Simulation summary

Task: estimate the PBE+D3(BJ) result for a two-dimensional structure of orthorhombic MoReS4 (Pmma) (1L).
Answer: cleavage energy E_cl 0.58 J/m²

Q: What does PBE+D3(BJ) give for a two-dimensional structure of beta-indium monoselenide (P6_3/mmc) (1L)?
A: The cleavage energy E_cl is 0.30 J/m².

Q: What does rev-vdW-DF2 give for a two-dimensional structure of monoclinic ordered GeS0.5Se0.5 (P2_1/m) (2 layers thick)?
A: The cleavage energy E_cl is 0.48 J/m².

Q: What does PBE+D3(BJ) give for a two-dimensional structure of orthorhombic ordered W0.5Mo0.5Te2 (Pmn2_1) (2 layers thick)?
A: The cleavage energy E_cl is 0.59 J/m².

Q: What does rVV10 give for a two-dimensional structure of hexagonal BP (boron phosphide) (P6_3/mmc) (2 layers thick)?
A: The cleavage energy E_cl is 0.38 J/m².

Q: What does rev-vdW-DF2 give for a two-dimensional structure of trigonal MoSeTe (P-3m1) (3 layers thick)?
A: The cleavage energy E_cl is 0.38 J/m².

Task: estimate the LDA result for a two-dimensional structure of monoclinic AlSe (aluminum monoselenide) (C2/m) (2 layers thick).
Answer: cleavage energy E_cl 0.17 J/m²

Task: estimate the PBE+D3(BJ) result for a sheet of TiSnPtSe6 (Cm) (1 layer).
Answer: cleavage energy E_cl 0.50 J/m²

Task: estimate the PET-OMat-S+D3(BJ) (machine-learned potential) result for a two-dimensional structure of monoclinic ZrSnS4 (P2/m) (3 layers thick).
Answer: cleavage energy E_cl 0.38 J/m²

Q: What does PET-MAD-S 1.6+D3(BJ) (machine-learned potential) give for a two-dimensional structure of monoclinic ordered InTe0.5Se0.25S0.25 (Cm) (1L)?
A: The cleavage energy E_cl is 0.31 J/m².

Task: estimate the PBE+D3(BJ) result for a two-dimensional structure of 3R-tungsten disulfide (R3m) (5 layers thick).
Answer: cleavage energy E_cl 0.58 J/m²

Task: estimate the PET-OMat-S+D3(BJ) (machine-learned potential) result for a two-dimensional structure of trigonal ordered Sn0.75Ge0.25Se2 (P-3m1) (1L).
Answer: cleavage energy E_cl 0.37 J/m²